Simulation summary

PET-OMAD-S (machine-learned potential) run on CuZnIn (F-43m) (remark: without LO-TO splitting) finished: maximum zone-center phonon frequency (no LO-TO splitting) = 186 cm^-1
DFT (PBEsol) run on BaTiAs2 (P63/mmc) (remark: without LO-TO splitting) finished: maximum zone-center phonon frequency (no LO-TO splitting) = 253 cm^-1
r2SCAN meta-GGA run on BeAg2TiSe4 (I-4), at 1 GPa (remark: without LO-TO splitting) finished: maximum zone-center phonon frequency (no LO-TO splitting) = 450 cm^-1
DFT (PBEsol) run on MnCuZn6 (P4/mmm) (remark: doubtful: it relaxed to a cell whose proportions differ from the given one's by over 8%; without LO-TO splitting) finished: maximum zone-center phonon frequency (no LO-TO splitting) = 230 cm^-1
r2SCAN meta-GGA run on Ca2MoO5 (C2) (remark: without LO-TO splitting) finished: maximum zone-center phonon frequency (no LO-TO splitting) = 818 cm^-1
WC run on Ga2AlAsSb2 (Imm2) (remark: without LO-TO splitting) finished: maximum zone-center phonon frequency (no LO-TO splitting) = 329 cm^-1
rigid-ion Morse (force field) run on LiScSn2O6 (R3), +2.4% uniaxial strain along [0001], other dimensions held (remark: without LO-TO splitting) finished: maximum zone-center phonon frequency (no LO-TO splitting) = 766 cm^-1
DFT (PBEsol) run on BiGaWO6 (P312) (remark: without LO-TO splitting) finished: maximum zone-center phonon frequency (no LO-TO splitting) = 777 cm^-1